Simulation summary

[r2SCAN+rVV10] hydroxylated (001) surface of monoclinic HfO2 with 7.6 bridging OH groups per nm², O atom (bonded to C, and to Hf of the surface) of intact adsorbed acetic acid, adsorbed at a surface density of 0.95 × 10¹⁴ per cm² (remark: at best metastable, as a reacted form is lower): d_O-C = 1.24 angstrom, O–Hf bond length to the surface = 2.29 angstrom, height h above the top non-H atom of the adsorbate-free slab = 0.9 angstrom
[LAK on r2SCAN geometries] amorphous phase of In-Ga-Zn-O with 2:3:1 cation stoichiometry, Ga atom (bonded to 4 O; 3.64 Å from the defect) at an O vacancy (charge 0; the missing O was bonded to 1 In and 2 Ga; nearest metals In at 1.6 Å, Ga at 1.8 Å, Ga at 2.1 Å, In at 2.9 Å and In at 3.6 Å) (remark: such values missed their lab check; a learned potential made the glass): ⁷¹Ga quadrupolar coupling constant C_Q = -14.9 MHz
[DFT (r2SCAN)] amorphous phase of In-Ga-Zn-O with 1:4:1 cation stoichiometry, O atom (bonded to 3 Ga; 3.80 Å from the defect) at an O vacancy holding one H (charge +1; as H on metal; the missing O was bonded to 1 In and 2 Ga; nearest metals Ga at 1.8 Å, Ga at 1.9 Å, In at 2.4 Å, Ga at 3.2 Å and Ga at 3.5 Å) (remark: not checked against measurements; a learned potential made the glass; without the cell's charged background, about 0.2 eV higher per unit of positive charge; with the core hole its sign may differ): initial-state O 1s core-level binding energy shift relative to the O average in the defect-free film = 0.31 eV, O 1s binding energy shift in the initial-state approximation, relative to the same atom without the defect = 0.02 eV
[DD-PBE0 on HSE06 geometries] rocksalt MgO, titanium-lithium pair (TiMg–LiMg), charge 0, spin 1/2, about Cs symmetry, nucleus: O with 1 Ti at 2.09 Å and 5 Mg at 2.12 to 2.13 Å, 2.09 Å from the atom with the most spin, mean of 2 alike: isotropic hyperfine parameter a for ¹⁷O = 0.65 MHz, electron–nuclear dipolar coupling constant T for ¹⁷O (A∥ = A_iso + 2T) = -3.85 MHz, CQ(¹⁷O) = 0.79 MHz, Voronoi spin population of the atom = 0.026 electrons